DFT results

rev-vdW-DF2 predicts that an ordered monolayer of the carboxylic acid C7H6O2 (R-COOH → RCOO* + ½ H2, R = phenyl) on clean Cu(100) (coverage 3.94 molecules nm⁻², 2 per surface cell) (remark: this kind of calculation missed its lab check; such changes were mostly too negative) has a change in work function on coating of -1.10 eV.
PBEsol on HSE06 geometries predicts that an N vacancy (charge +1; 5.8 Å into the amorphous Si3N4 from the interface; nearest its centre are Si at 1.6 Å, Si at 1.6 Å and N at 2.5 Å) in a stack of SiO₂ on the Si₃N₄ substrate (remark: atoms' shifts narrowly missed their lab check; one small model of the interface; atoms move off their sites) has an initial-state Si 2p binding-energy shift caused by the defect (one atom 2.9 Å from the defect's centre) of 0.66 eV, an initial-state N 1s binding-energy shift caused by the defect (one atom 3.0 Å from the defect's centre, the lower in value of 2 sorts there) of 0.10 eV, an initial-state N 1s binding-energy shift caused by the defect (one atom 3.0 Å from the defect's centre, the higher in value of 2 sorts there) of 1.33 eV, an initial-state Si 2p binding-energy shift caused by the defect (one atom 3.0 Å from the defect's centre) of 0.43 eV, an initial-state N 1s binding-energy shift caused by the defect (one atom 3.1 Å from the defect's centre, the lower in value of 2 sorts there) of -0.04 eV and an initial-state N 1s binding-energy shift caused by the defect (one atom 3.1 Å from the defect's centre, the higher in value of 2 sorts there) of 0.81 eV.
transition-state theory on optB88-vdW//r2SCAN+rVV10 (no better than guessing on published processes) gives the initial uptake of (ethylcyclopentadienyl)(pyrrolyl)ruthenium with no inhibitor on native tungsten oxide, modeled as amorphous WO₃ with 4.1 OH groups per nm², relative to amorphous SiO₂ with 4.1 OH groups per nm² (p_precursor = 10 Pa) (remark: r2SCAN+rVV10 missed its lab check on sticking probabilities; first steps on ideal surfaces, not a film's selectivity; one patch of a glass that a learned potential made; the limits are for a further step that takes 1 s or no time; the slab has a lower form; this approach missed its lab check on selectivity; uptake on SiO2 is rough) a lower limit of log10 of the uptake rate on oxidised W over that on SiO2 (250 °C) of 0.0 and a upper limit of log10 of the uptake rate on oxidised W over that on SiO2 (250 °C) of 2.4.
PBE0-D3(BJ) on r2SCAN+rVV10 geometries gives one Ne atom in Si₄O₅N₂ (amorphous) (lowest-energy interstitial site of one cell, centre 3.2 Å from the nearest pristine host atom, shortest contact with the host Ne···O 3.20 Å) (remark: not checked against measurements; a learned potential made the glass) a solution energy (from the free gas, negative if bound) of -0.10 eV.
hybrid DFT (HSE06) gives polar HfO₂ (Pca2_1, No. 29) with 12.5% overall cation-site Al occupancy built up by successively filling adjacent cation layers parallel to the bc plane and 3.12% of the O positions left empty to compensate (mechanically free, Hf₂₈Al₄O₆₂ cell, monodomain, long axis as 1, polarization as 3, sign of P taken from the fluorite reference) (remark: not checked against measurements; the polar phase is strongly distorted; uncertain, as one strain is very soft) a piezoelectric constant d33 of -11.2 pm/V, a piezoelectric constant d31 of -29.3 pm/V, a piezoelectric constant d32 of 0.4 pm/V, a piezoelectric constant d15 of -22.7 pm/V and a piezoelectric constant d24 of 0.6 pm/V.
harmonic transition-state theory on RPBE//rev-vdW-DF2 gives SiCl₃N(CH₃)₂(ads) → SiCl₂N(CH₃)₂(ads) + Cl(ads) on Si-terminated CoSi₂(111) (remark: the reactant is unbound in this method, so this means little) a log10 of the forward rate constant in s⁻¹ (200 °C) of -2.5, a log10 of the forward rate constant in s⁻¹ (300 °C) of -0.1 and a log10 of the forward rate constant in s⁻¹ (400 °C) of 1.6.
BEEF-vdW on rescaled rev-vdW-DF2 geometries predicts that H diffusing outward at the Rh(111) surface (1.8 hydrogen atoms per square nanometer, reaching the best surface site from the best buried site no deeper than 2.15 Å) has an overall barrier (without zero-point energy) of 0.03 eV.
r2SCAN+rVV10 predicts that HfO₂ (polar orthorhombic Pca2₁) doped with Dy on 18.8% of the cation sublattice and charge-balanced by vacancies on 4.69% of O sites (fully relaxed Hf₂₆Dy₆O₆₁ supercell, one special quasi-random structure) (remark: the polar phase is strongly distorted) has a mean static permittivity (at fixed strain) of 24.3, a static permittivity along the long axis a (at fixed strain) of 20.7, a static permittivity along b (at fixed strain) of 23.4 and a static permittivity along the polar axis c (at fixed strain) of 28.7.